Calculated properties

palladium(IV) oxide (space group No. 141), -1.5% uniaxial strain along [001] / GGA-PBE / calculated band gap 0.0 eV
cadmium manganese zinc selenide CdMnZnSe₃ (space group No. 44) / LDA (remark: not the ground state) / V/N 25 A^3/atom
SiSn (space group I-4m2) / PET-OMAD-S (machine-learned potential) / V/N 27 A^3/atom
Cs2VO3F (space group Pnma) / r²SCAN / max. atomic spin moment m_s 0.000 μB
NiAs-type CuSn (space group No. 194), +1.5% uniaxial strain along [0001] / GGA-PBE / calculated band gap 0.0 eV
Ti8CN7 (space group Cmmm), +2% biaxial strain in the (001) plane / GFN1-xTB (tight binding) / E_strained − E_unstrained 9.007 meV atom⁻¹ / avg. in-plane stress (+ = tension) 7.096 GPa
rutile GeO2 (space group P42/mnm), +0.8% biaxial strain in the (001) plane / MACE-MPA-0 (machine-learned potential) / lowest optical-branch frequency at the BZ center (negative for an imaginary mode) 159.7 cm^-1
In₃O₆Sb (space group No. 146) / HSE06@PBE / calculated lowest direct bandgap 2.602 eV
cobalt bismuth telluride CoBi₂Te₄, two-dimensional crystal / GGA-PBE / magnetic moment per atom 0.1 μB per atom
C₅Hf₂Si₃ (space group No. 160) / GGA-PBEsol / formation enthalpy -0.1 eV atom⁻¹
CuSrLaTeO6 (space group F-43m) / GGA-PBE / formation enthalpy -1.9 eV atom⁻¹
C₂SiZr (space group No. 156) / GGA-PBE (remark: doubtful) / average electron effective mass 0.24 m₀
lithium cobalt chloride Li₂CoCl₄ (space group No. 65), +0.5% uniaxial strain along [010] / GGA-PBE (remark: doubtful: the cells may differ in a second way, such as a distortion that only some of them made, so their differences needn't come from the stated change) / calculated band gap 0.3 eV
Ga₂NP (space group No. 156), at 2.5 GPa / LAK / DOS within ~0.2 eV of E_F 0.045 states/eV per atom
cubic strontium tin oxide, at 5 GPa / PET-OMat-S (machine-learned potential) / lowest optical-branch frequency at the BZ center (negative for an imaginary mode) 76.09 cm^-1
ordered Al₂S₁.₅Se₁.₅ (space group No. 10) / PBE0@PBE / calculated lowest direct bandgap 2.009 eV
intermetallic GdHgAl (space group No. 194) / MACE-MPA-0 (machine-learned potential) / formation enthalpy -0.5 eV atom⁻¹
BFN (space group No. 123), -3% biaxial strain in the (110) plane, other dimensions held / GGA-PBEsol (remark: not the ground state) / average nearest-neighbour interatomic distance 2.109 Å / shortest O–neighbor distance in the first coordination shell 1.952 Å / longest O bond length in the first coordination shell 2.054 Å
intermetallic Co₃Pd₅Ni₂ (space group No. 156), at 7.5 GPa / GGA-PBE / lattice parameter a 2.653 Å / cell parameter along the c axis 21.09 Å / ρ_calc 10.67 g/cm3 / average nearest-neighbour interatomic distance 2.527 Å / shortest Pd–neighbor distance in the first coordination shell 2.575 Å / longest Pd bond length in the first coordination shell 2.813 Å
6H-CdI2 (space group P-3m1), +3% biaxial strain in the (0001) plane / PBE+D3(BJ) / strain perpendicular to the (0001) plane -2.336 %
ordered In₀.₅Ga₀.₅P₀.₅As₀.₅ (space group No. 156), -1% uniaxial strain along [0001] / HSE06@PBE / calculated band gap 0.8 eV
In3Ga2As5 (space group R3m), +1.6% biaxial strain in the (11-20) plane / PET-OMat-S (machine-learned potential) / V/N 28 A^3/atom
silver chromium disulfide (space group No. 160), spins ferromagnetic / AM05 / magnetic moment per atom 0.8 μB per atom
zirconium tin sulfide ZrSn₃S₈ (space group No. 166), -0.8% uniaxial strain along [0001] / GGA-PBE (remark: without LO-TO splitting) / highest Γ-point phonon frequency 318 cm^-1